{"compound": "Al-terminated γ-TiAl(110) bearing a CO adlayer", "system": "slab cell with a surface area of 1.37 nm²", "method": "rev-vdW-DF2", "work function of the adsorbate-covered surface at 5.8 per nm² [eV]": 5.31, "mean Bader partial charge summed over each adsorbate, at 5.8 adsorbates per square nanometer [e]": -1.45, "work function of the adsorbate-covered surface at 7.3 per nm² [eV]": 5.73, "mean Bader partial charge summed over each adsorbate, at 7.3 adsorbates per square nanometer [e]": -1.24, "work function of the adsorbate-covered surface at 8.8 per nm² [eV]": 5.72, "mean Bader partial charge summed over each adsorbate, at 8.8 adsorbates per square nanometer [e]": -1.09}
{"compound": "cubic PtAl", "space_group": "P213", "system": "isolated 1.72 nm thick (110) slab, 30-layer slab, Al-terminated on both sides, surface layer 0.65 Å above the next Al/Pt layer before relaxation", "method": "PBEsol on rescaled r²SCAN geometries", "remark": "this method missed its lab check on elements' work functions", "work function Φ [eV]": 4.68}
{"compound": "NH2 adlayer on the Ru(10-15) surface", "system": "slab cell with a surface area of 1.35 nm²", "method": "rev-vdW-DF2", "remark": "at best metastable in rev-vdW-DF2; a forced packing, past saturation", "work function of the adsorbate-covered surface at 17.7 per nm² [eV]": 3.30, "mean Bader partial charge summed over each adsorbate, at 17.7 adsorbates per square nanometer [e]": -0.36}
{"compound": "an adlayer of atomic H on N/Ti-terminated TiN(100)", "system": "1.07 nm² cell", "method": "rev-vdW-DF2", "work function of the adsorbate-covered surface at 9.3 per nm² [eV]": 5.23, "mean Bader partial charge summed over each adsorbate, at 9.3 adsorbates per square nanometer [e]": -0.11, "work function of the adsorbate-covered surface at 11.2 per nm² [eV]": 4.92, "mean Bader partial charge summed over each adsorbate, at 11.2 adsorbates per square nanometer [e]": -0.03}
{"compound": "CHC adlayer on the Co/Si-terminated CoSi2(110) surface", "system": "slab cell with a surface area of 1.21 nm²", "method": "rev-vdW-DF2", "work function of the adsorbate-covered surface at 6.6 per nm² [eV]": 3.99, "mean Bader partial charge summed over each adsorbate, at 6.6 adsorbates per square nanometer [e]": -1.23}
{"compound": "adsorbed NO layer on Si-terminated h-MoSi2(10-11)", "system": "slab cell with a surface area of 1.07 nm²", "method": "rev-vdW-DF2", "remark": "the surface itself rearranges; at best metastable in rev-vdW-DF2", "work function of the adsorbate-covered surface at 4.7 per nm² [eV]": 5.62, "mean Bader partial charge summed over each adsorbate, at 4.7 adsorbates per square nanometer [e]": -2.16, "work function of the adsorbate-covered surface at 6.6 per nm² [eV]": 6.15, "mean Bader partial charge summed over each adsorbate, at 6.6 adsorbates per square nanometer [e]": -2.06, "work function of the adsorbate-covered surface at 7.5 per nm² [eV]": 6.42, "mean Bader partial charge summed over each adsorbate, at 7.5 adsorbates per square nanometer [e]": -1.95}
{"compound": "S/Cu(111) with 6.1 S atoms nm⁻² adsorbed on the originally clean surface", "system": "0.66 nm² slab cell", "method": "r²SCAN+rVV10", "remark": "this method missed its lab check on level shifts", "WF [eV]": 6.01, "work function change relative to the unmodified surface [eV]": 1.07}
{"compound": "cubic molybdenum", "space_group": "Im-3m", "system": "isolated 1.78 nm thick (110) slab, 8-atomic-layer slab, ordered N adsorption on the top side at a coverage of 7.1 × 10¹⁴ atoms/cm²", "method": "RPBE on rescaled r²SCAN geometries", "remark": "this method missed its lab check on elements' work functions", "average work function of the top and bottom surfaces [eV]": 4.87}
{"compound": "V lattice-matched in-plane to an Pd(111) substrate", "system": "3 ML", "method": "r²SCAN+rVV10", "remark": "the slab's magnetism may be an artefact", "WF [eV]": 4.27, "shortest bond from the contact layer to a substrate Pd atom [Å]": 2.60, "Bader charge q per atom, first atomic layer [e]": 0.39, "unsigned Hirshfeld spin moment per atom in the outermost layer [μ_B]": 1.43, "d-band center of the top layer relative to the Fermi level [eV]": 0.70}
{"compound": "N/Al(111) with 10.9 N atoms nm⁻² adsorbed on the originally clean surface", "system": "0.83 nm² slab cell", "method": "RPBE//r²SCAN+rVV10", "remark": "a rebuilt layer, which a real surface needn't reach; r2SCAN+rVV10 missed its lab check on level shifts", "WF [eV]": 3.79, "work function change relative to the unmodified surface [eV]": -0.23}
{"compound": "an adlayer of HCOO on Rh(111)", "system": "1.01 nm² cell", "method": "rev-vdW-DF2", "remark": "at best metastable in rev-vdW-DF2; a forced packing, past saturation", "work function of the adsorbate-covered surface at 10.9 per nm² [eV]": 7.34, "mean Bader partial charge summed over each adsorbate, at 10.9 adsorbates per square nanometer [e]": -0.39, "work function of the adsorbate-covered surface at 11.9 per nm² [eV]": 7.97, "mean Bader partial charge summed over each adsorbate, at 11.9 adsorbates per square nanometer [e]": -0.38}
{"compound": "PtSi", "space_group": "Pnma", "system": "free-standing 0.6 nm thick (001) film, 8 atomic layers, both faces Si-terminated and cut 0.66 Å above the next Pt layer", "method": "RPBE on rescaled r²SCAN geometries", "remark": "this method missed its lab check on elements' work functions", "work function Φ [eV]": 4.63}